* Sb4Se3SI4 in Pm: PBE+D3(BJ) mixing enthalpy with respect to Pnma SbSeI and Pnma SbSI 1.842 meV/atom